{"formula": "PdSi2 (palladium silicide)", "sg": "C2/m", "xc": "DFT (r2SCAN)", "mean distance from the Pd site to its 9 nearest neighbours [Å]": 2.586}
{"formula": "BiTl2FeO6 (bismuth thallium iron oxide)", "sg": "R3", "xc": "DFT (r2SCAN)", "remark": "not the ground state", "volume [Å³/atom]": 13.7}
{"formula": "UNi2Ge2", "sg": "I4/mmm", "xc": "SCAN+rVV10", "net magnetic moment [μB/atom]": 0.00}
{"formula": "CsSbTe2", "sg": "R3m", "case": "+2.4% [0001]/[11-20] shear strain", "xc": "DFT (r2SCAN)", "energy relative to the unstrained cell [meV/atom]": 1.198, "shear stress [GPa]": 0.398}
{"formula": "Sn5SSe5Te4", "sg": "P3m1", "case": "-2% biaxial strain parallel to (0001)", "xc": "r2SCAN+D3(BJ)", "volume [Å³/atom]": 27.7}
{"formula": "C18H12AgS12", "sg": "P-1", "xc": "rVV10", "bulk modulus [GPa]": 19}
{"formula": "C12H11Cl3CoN6", "sg": "P-1", "case": "at 0.5 GPa", "xc": "SevenNet-0+D3(BJ) (machine-learned potential)", "remark": "without LO-TO splitting", "highest zone-center phonon frequency [cm-1]": 3234}
{"formula": "LuScCu2O2Se2", "sg": "P4mm", "case": "-4.5% uniaxial strain along [110]", "xc": "DFT (r2SCAN)", "volume [Å³/atom]": 15.1}
{"formula": "PtNiF2", "sg": "R-3m", "case": "+3.6% biaxial strain in the (0001) plane, other dimensions held", "xc": "PBEsol+DMFT", "largest lasting moment of a d shell in the paramagnet [μB]": 1.929, "largest instantaneous moment of a d shell [μB]": 1.947}
{"formula": "In2GeS4", "sg": "I-4m2", "case": "at 4 GPa", "xc": "DFT (r2SCAN)", "change in volume [%]": -5.558}
{"formula": "K2Au intermetallic", "sg": "P6/mmm", "xc": "hybrid DFT (HSE06)", "formation energy [eV/atom]": 0.02}
{"formula": "C10H6Se2", "sg": "P-1", "xc": "r2SCAN+D3(BJ)-ATM", "mean electron effective mass [m_e]": 1.43}